DFT results

Q: What does harmonic transition-state theory on optB88-vdW//rev-vdW-DF2 give for the dissociation step *CHCHCHC → *CHCHC + *CH on O/Ru(0001) with 11.8 O atoms per nm² already on the surface (cell cross-section 1.02 nm^2) (remark: the same calculation in rev-vdW-DF2 missed its lab check on clean surfaces' barriers; the layer rearranges into a higher form than its reference, and a lower one may exist)?
A: The log10 of the backward rate constant in site⁻¹ s⁻¹ at 300 °C and unit coverages is 5.6.

Q: What does CCSD(T)//ωB97X-D3(BJ) give for the gas-phase dissociative electron attachment e⁻ + CH2(SiMe3)2 → (CH3)3SiCH2Si(CH2)(CH3)2⁻ + H (parent molecule: bis(trimethylsilyl)methane) (remark: not checked against measurements)?
A: The thermodynamic energy threshold E_thr at 0 K is 3.17 eV.